Calculated properties

* Sn(NH3)2Br2 (space group C2/m): r²SCAN+rVV10 calculated bandgap energy 1.2 eV
* CuFeS2 (space group P-4m2): r²SCAN+rVV10 volumetric mass density 4.29 g/cm³, crystal binding energy relative to isolated atoms 4.33 eV/atom; vs experiment: CuFeS2 (phase not stated): density = 4.2 g/cm³ (tetragonal)
* tetragonal BaWO4: DFT-r2SCAN volume 17 Å3/atom
* SeSBr2 (space group Cc): r²SCAN+rVV10 volume 29 Å3/atom
* BiVO4 (space group Pmn2_1): DFT-PBEsol volumetric mass density 6.07 g/cm³; vs experiment: BiVO4 (pucherite, Pbcn): density = 6.57 g/cm³
* Th2Rh (space group I4/mcm): DFT-r2SCAN volume 26 Å3/atom
* KNi2In9 (space group P6/mmm): DFT-PBEsol volumetric mass density 7.01 g/cm³, N(EF) 0.33 per eV per atom
* cubic perovskite SrWO3: r²SCAN, from the Fermi surface ⟨ωp⟩ 3.68 eV
* La2InGaO6 (space group P2_1/c): DFT-HSE06 calculated minimum direct band gap 4.89 eV
* IrTeI (space group Pmmn): r²SCAN+rVV10 magnetic moment per atom 0.0 μ_B/atom
* Ga4P3SCl (space group Pmn2_1): DFT-HSE06 calculated bandgap energy 2.6 eV
* LiCaGaF6 (space group P-31c), temperature: 300: Boltzmann equation in PET-MAD, on a structure that the potential relaxed and DFT didn't off-diagonal share of the lattice thermal conductivity at 300 K in an MLIP-based BTE calculation 15 %, 4-phonon scattering normalised by total scattering for heat-transporting modes at 300 K (phonon Boltzmann equation, MLFF) 8 %, phonon mean-free-path at a normalised accumulated thermal conductivity of 0.5 at 300 K (Peierls–Boltzmann equation, ML interatomic potential) 19.5 nm
* Mg2Sn(CN2)N2 (space group I-4m2): DFT-HSE06 calculated bandgap energy 3.0 eV
* HgPt3Se2 (space group R-3m): r²SCAN+D4 E_f -0.1 eV/atom
* PbCl2-type ZrSb2: DFT-r2SCAN average interband ε2 from 800 to 2500 nm 27.6, average C_abs/V of a small sphere in water (λ = 700–1350 nm) 3.5 μm² per μm³, average C_abs/V of a small sphere in water (λ = 400–700 nm) 8.1 μm² per μm³
* Rb13S2 (space group R-3): DFT-r2SCAN volumetric mass density 1.57 g/cm³, crystal binding energy relative to isolated atoms 1.47 eV/atom, N(EF) 0.634 per eV per atom